aqueous conversion of [Ce(SO4)(OH)(H2O)7]⁺ (tricapped trigonal prismatic, singlet, ligand bound by 1 sulfuryl O) to [Ce(SO4)(OH)(H2O)6]⁺ (dodecahedral, singlet, ligand bound by 1 sulfuryl O), balanced by liquid water; ligand, in any protonation state: sulfate
functional: PBE0-D3(BJ)/SMD//B3LYP-D4 with no outer waters
remark: not checked against measurements
ΔG°(25 °C): -17.2 kJ/mol